Zr8AgAuIn2 (C2/m), +3% biaxial strain in the (001) plane, other dimensions held | DFT-PBEsol | mean density of states in a window of roughly ±0.4 eV centred on EF 0.979 states/eV per atom | average in-plane stress (tensile positive) 5.606 GPa
ordered Sr2.5Ca0.5Ag2Zn (C2/m, no. 12) | hybrid DFT (HSE06) | mean density of states in a window of roughly ±0.4 eV centred on EF 0.688 states/eV per atom
Mo4 Ta1 (I4/mmm, no. 139) | hybrid DFT (HSE06) | mean density of states in a window of roughly ±0.4 eV centred on EF 0.354 states/eV per atom
Ta2Nb2Mn (Fmmm) | DFT-PBEsol (remark: doubtful: it relaxed to a cell whose proportions differ from the given one's by over 8%) | mean density of states in a window of roughly ±0.4 eV centred on EF 0.877 states/eV per atom
C1 Si5 Y8 (I-4, no. 82), +2.4% biaxial strain in the (001) plane | WC | mean density of states in a window of roughly ±0.4 eV centred on EF 0.428 states/eV per atom
Mo4 Nb1 Si1 (Amm2, no. 38) | hybrid DFT (HSE06) | mean density of states in a window of roughly ±0.4 eV centred on EF 0.595 states/eV per atom | arithmetic mean of the Voigt and Reuss shear moduli 82.11 GPa | VRH Young's modulus 222.2 GPa | highest Γ-point phonon frequency of the simulation cell 320.2 cm-1 | formation energy referenced to the Cmmm phases of Nb5Si and Mo5Si -29.18 meV per atom | Poisson's ratio (Hill) 0.353
Ca4Zn2NiRu3 (Cm) | HISS | mean density of states in a window of roughly ±0.4 eV centred on EF 0.338 states/eV per atom | formation energy referenced to the Immm phases of Ca2ZnNi2 and Ca2ZnRu2 58.14 meV per atom
ordered Co5Si0.5Ge0.5 (C2/m, no. 12) | DFT-PBEsol (remark: doubtful: it relaxed to a cell whose proportions differ from the given one's by over 8%) | mean density of states in a window of roughly ±0.4 eV centred on EF 1.263 states/eV per atom | degree of spin polarisation around EF -38.95 % | arithmetic mean of the Voigt and Reuss shear moduli 96.44 GPa | VRH Young's modulus 253.1 GPa | highest Γ-point phonon frequency of the simulation cell 328.9 cm-1 | maximum local spin moment 1.384 μB
Sc4As3S (Cmmm) | BEEF-vdW | mean density of states in a window of roughly ±0.4 eV centred on EF 0.288 states/eV per atom
Al1 Au2 Zr1 (Immm, no. 71) | r2SCAN-L | mean density of states in a window of roughly ±0.4 eV centred on EF 0.343 states/eV per atom
Ge1 Ir1 (Pnma, no. 62) | BEEF-vdW | mean density of states in a window of roughly ±0.4 eV centred on EF 0.527 states/eV per atom
Al2 Ga4 N4 P1 Sb1 (Cm, no. 8), -1.5% biaxial strain in the (100) plane | SOGGA | mean density of states in a window of roughly ±0.4 eV centred on EF 0.157 states/eV per atom | strain energy Es 6.087 meV per atom | average in-plane stress (tensile positive) -4.561 GPa